Simulation summary

HSE gives Ga substituting for Al (site 6 of 6) in Al6N2P3As [Cm] (1 in 18) a computed width of the largest electronic gap close to EF of 1.319 eV and a computed occupied-unoccupied gap of 1.319 eV.

r2SCAN+rVV10 predicts that a neutral Co vacancy in CoGa4Al [I4/mcm] (24-atom cell, from the pure elements) has an E_f of 1.77 eV.

GGA-PBEsol predicts that AgAu3Cu2Ga4 [Amm2] (remark: doubtful: it relaxed to a cell whose proportions differ from the given one's by over 8%) has a density of states within about 0.4 eV of the Fermi energy of 0.294 states/eV per atom, a highest phonon frequency at q = 0 for the cell used in the calculation of 223.0 cm-1 and an E_mix (ref. Ag2CuGa2 and Au2CuGa2, both I4mm) of -3.282 meV/atom.

HSEsol gives Mg2ZnCdS4 [Cm] (remark: doubtful: it includes the strain energy of another functional's geometry) an E_mix (ref. MgCdS2 and MgZnS2, both Cm) of 2.100 meV/atom.

GGA-PBEsol gives Ag_Au in monoclinic YAu4 [C2/m, monoclinic] (on 1 of 24 sublattice sites) a substitutional energy of 0.28 eV.

rev-vdW-DF2 predicts that rhombohedral BaPt2CuGa4(10-10) surface [R-3m, rhombohedral] (t_film = 4.9 Å) has a work function of 4.04 eV.

DFT-LDA predicts that P_Se in antifluorite Na2Se (on 1 of 8 sublattice sites) has a net spin magnetisation per cell of 1 μ_B and a highest spin magnetic moment among all atomic sites of 0.256 μ_B.

r2SCAN+D3(BJ) predicts that monoclinic InGa7N8 [Pm, monoclinic] has a computed width of the largest electronic gap close to EF of 1.753 eV and a computed occupied-unoccupied gap of 1.753 eV.

HSE gives the (100) surface of K2HgGeSe4 [I-42m] (15.9 Å film) a computed E_gap of 2.57 eV.

r²SCAN gives Br_Se (site 2 of 2) in trigonal Pb6SSe2Te3 [P3m1, trigonal] (on 1 of 8 sublattice sites) a cell length a of 4.486 angstrom, a unit cell dimension c of 21.90 angstrom, a mean dopant–neighbour distance over the 6 closest atoms of 3.261 angstrom and a relative change in mean atomic volume of 0.778 %.

r2SCAN+SOC gives V_Ti^{0} (site 1 of 3) in monoclinic Zr5Ti3N8 [P2/m, monoclinic] (32-atom host supercell, chemical potentials taken from the elemental phases) (remark: doubtful: it includes the strain energy of another functional's geometry) an E_f of 2.74 eV.

EV93 gives the (101) surface of Rh5Zn [P4/mmm] (10.5 Å film) a density of states within about 0.2 eV of the Fermi energy of 1.405 states/eV per atom.

GGA-PBEsol predicts that Hg_Ga (site 1 of 2) in monoclinic Cs3GaP2 [P21/c, monoclinic] (on 1 of 8 sublattice sites) has a computed width of the largest electronic gap close to EF of 0.770 eV and a computed occupied-unoccupied gap of 0.000 eV.

GGA-PBEsol predicts that orthorhombic Hf3InP [Cmcm, orthorhombic] has a heat of formation of -0.63 eV/atom.

PET-OMat-S (machine-learned potential) gives Ti_i^{0} in hexagonal Zr2Ti3Al [P-62c, hexagonal] (36-atom host supercell, chemical potentials taken from the elemental phases) an E_f of 2.58 eV.

MS1 predicts that monoclinic Ag8Al3 [C2/m, monoclinic] has a density of states within about 0.4 eV of the Fermi energy of 0.256 states/eV per atom.